DFT results

Task: estimate the PBE0@PBE result for the alpha-quartz GeO2 (0001) surface (7.6 Å thin film).
Answer: calculated smallest direct gap 5.463 eV
Measurements on bulk GeO2 (hexagonal, quartz type, P3121) find a band gap of 6.6 eV.

Q: What does vdW-DF2 give for ordered W0.5Mo0.5O3 (space group Amm2) (remark: doubtful: the gap is so narrow that the bands may be crossed or inverted)?
A: The calculated smallest direct gap is 0.857 eV.